DFT results

With r²SCAN+rVV10, we obtain for rhombohedral MoS2(0001) with a Pd4S(100) overlayer (remark: this method failed a lab check: work of separation) a work of separation of 1.29 J/m².
With r²SCAN+rVV10, we obtain for ZnSe(110) with an AgAlO2(10-10) overlayer a work of separation of 0.566 J/m², a shortest distance across of 2.06 Å and an interface dipole of -0.564 eV.
With r²SCAN+rVV10, we obtain for Fe3Si(110) with a ScAl3(110) overlayer a work of separation of 3.30 J/m², a shortest distance across of 2.41 Å and a contact potential of -0.716 eV.
Calculations on the Pb(111)/SrF2(111) interface with r²SCAN+rVV10 (remark: this method failed a lab check: a work of adhesion's change between two substrates) yield a work of separation of 0.280 J/m², a work of adhesion (at most twice the metal's surface energy) of 0.280 J/m² and a contact angle of 114 degrees.
With r²SCAN+rVV10, we obtain for α-W(100) with a Nb3Al2C(100) overlayer a work of separation of 6.19 J/m², a shortest distance across of 2.08 Å and a contact potential of -0.457 eV.
Calculations on AgInSe2(101) with a SiS2(110) overlayer with r²SCAN+rVV10 yield a work of separation of 0.225 J/m², a shortest distance across of 2.97 Å and an interface dipole of -0.487 eV.
Calculations on Y2MoO6(100) with a KI(100) overlayer with r²SCAN+rVV10 yield a work of separation of 0.583 J/m², a shortest distance across of 2.52 Å and an interface dipole of -0.784 eV.
Calculations on InGaSb2(100) [zincblende (110)] with a Ta2C(01-11) overlayer with r²SCAN+rVV10 (remark: this method failed a lab check: work of separation) yield a work of separation of 1.77 J/m².